First-principles data

crystal & system & theory & remark & result \\
\hline
amorphous SiO2 with 4.1 OH per nm² & reaction O-H* + Hf(NEtMe)4 → O-Hf(NEtMe)3* + HNEtMe (Hf(NEtMe)4 = tetrakis(ethylmethylamido)hafnium) at a full inhibitor layer of bis(dimethylamino)dimethylsilane (bound by SiMe2(NMe2)2 + H* → SiC4H12N* + C2H7N; 2.1 per nm²), 1.45 nm² cell, gas at 10 Pa & transition-state theory on ωB97M-V//r2SCAN+rVV10 & not checked against measurements; from a constrained structure, not a true saddle; one patch of a glass that a learned potential made; the slab has a lower form; with estimated vibrations & log10 of the net rate per site in s⁻¹ at 150 °C, for this reaction in the absence of competing ones -6.4; log10 of the net rate per site in s⁻¹ at 250 °C, for this reaction in the absence of competing ones -6.7; log10 of the net rate per site in s⁻¹ at 350 °C, for this reaction in the absence of competing ones -6.9 \\
polar o-phase (Pca21) Hf0.5Zr0.5O2 (101) film with 8 layers of metal ions and vacuum on both sides & polar axis c, Hf and Zr in alternate planes, at -3% biaxial strain, with 1 × (OH⁻ added on the positive face and H⁺ added on the negative face) per 35 Å² cell & one-shot HSE06 on r2SCAN+rVV10 orbitals and geometries & this method missed its lab check; sensitive to the arrangement of H; the k-mesh can miss a band edge & IP (bulk VBM, P⁺ surface) 7.14 eV; IP (bulk VBM, P⁻ surface) 7.13 eV \\
Si(100)-(2×1), with one H on each dimer atom & Cl atom (bonded to Ta; Cl-Ta 2.25 Å) of intact adsorbed TaCl5, coverage 0.85 per nm² & r2SCAN+rVV10 & - & height above the topmost non-hydrogen atom of the adsorbate-free surface 5.4 Å \\
the gas-phase reaction HfCp2(OH)2 → HfCp2(OH) + OH & - & a collision-limit estimate on PBE0-D3(BJ) & not checked against measurements & log10 of an upper bound on the high-pressure rate constant in s⁻¹ at 200 °C -30.8; log10 of an upper bound on the high-pressure rate constant in s⁻¹ at 300 °C -22.2; log10 of an upper bound on the high-pressure rate constant in s⁻¹ at 400 °C -16.1 \\